Calculated properties

## orthorhombic LiSiBO4 (space group C2221, orthorhombic)
DFT (r2SCAN) results
calculated smallest direct gap: 6.96 eV

## orthorhombic thallium monobromide (TlBr) (space group P212121, orthorhombic)
hybrid DFT (HSE06) results
calculated smallest direct gap: 3.07 eV
experiment: TlBr (Pm-3m): smallest direct gap 3.02 eV

## triclinic BaAg2CuV2O8 (space group P-1, triclinic)
DFT (r2SCAN) results
calculated smallest direct gap: 1.08 eV

## trigonal Mn5SbTe8 (space group P3m1, trigonal)
hybrid DFT (HSE06) results
calculated smallest direct gap: 0.77 eV

## tetragonal gallium orthovanadate (GaVO4) (space group I-4, tetragonal)
hybrid DFT (HSE06) results
calculated smallest direct gap: 5.28 eV

## NaVS2 (space group Cm)
hybrid DFT (HSE06) results
calculated smallest direct gap: 1.70 eV

## triclinic KGaGe2S6 (space group P1, triclinic)
hybrid DFT (HSE06) results
calculated smallest direct gap: 3.82 eV

## cubic silver bismuth sulphide (AgBiS2) (space group Fd-3m, cubic)
hybrid DFT (HSE06) results
calculated smallest direct gap: 2.27 eV
density: 7.05 g/cm^3
ΔE vs. competing phases: 23 meV atom⁻¹
experiment: AgBiS2 (matildite, P-3m1): density 6.9 g/cm³ (specific gravity of mineral)

## RbP4N7 (space group Pnma)
r2SCAN+rVV10 results
calculated smallest direct gap: 4.51 eV

## rhombohedral ordered Bi2Te1.5Se1.5 (space group R3m, rhombohedral)
hybrid DFT (HSE06) results
calculated smallest direct gap: 0.68 eV

## Bi2O2Se (space group I4/mmm)
hybrid DFT (HSE06) results
calculated smallest direct gap: 2.20 eV

## orthorhombic LuCu3ZnS4 (space group Pmc21, orthorhombic)
hybrid DFT (HSE06) results
calculated smallest direct gap: 2.00 eV

## hexagonal LiBaP (space group P63/mmc, hexagonal)
hybrid DFT (HSE06) results
calculated smallest direct gap: 1.69 eV

## tetragonal ZnIn2SnN4 (space group P-42m, tetragonal)
hybrid DFT (HSE06) results
calculated smallest direct gap: 0.78 eV

## monoclinic Na2CrCl4 (space group P21/c, monoclinic)
r2SCAN+rVV10 results
calculated smallest direct gap: 1.28 eV

## rhombohedral ordered FeSe0.5S1.5 (space group R-3, rhombohedral)
hybrid DFT (HSE06) results
calculated smallest direct gap: 1.84 eV